Computed values

* alpha-alumina, defect pair of Ca replacing Al and Zr replacing Al, energetically preferred configuration in each charge state: DD-r2SCAN (remark: the supercell may bias an open shell's anisotropy; not checked against measurements) algebraically smallest eigenvalue of P$_{ij}$, the elastic dipole tensor, in the +1 charge state with E$_{F}$ at the valence-band edge (positive if the crystal expands) 38.1 eV, median eigenvalue of P$_{ij}$ for q = +1 and E$_{F}$ = E$_{v}$ (positive = lattice expansion) 38.3 eV, maximum principal elastic dipole, charge +1, E$_{F}$ − E$_{VBM}$ = 0 (positive for expansion) 43.6 eV
* baddeleyite-type hafnium oxide, defect pair of Al replacing Hf and Ta replacing Hf, energetically preferred configuration in each charge state: HSE06 hybrid DFT (remark: not checked against measurements) lowest principal elastic dipole moment at charge 0 (positive sign: defect expands the lattice) -19.1 eV, P$_{2}$ (q = 0), elastic dipole tensor eigenvalue with P$_{1}$ ≤ P$_{2}$ ≤ P$_{3}$ (positive for expansion) -12.0 eV, elastic dipole tensor, max. principal value (q = 0, > 0 for expansion) -6.6 eV